Computed values

amorphous InGaZnO4 of low density (5.53 g/cm³), O atom (bonded to 3 Ga at 1.88 to 1.92 Å), defect-free, quenched sample 7 | r2SCAN (remark: such values missed their lab check; a learned potential made the glass) | ¹⁷O quadrupolar coupling constant C_Q 5.46 MHz | asymmetry ηQ of the quadrupole coupling tensor 0.20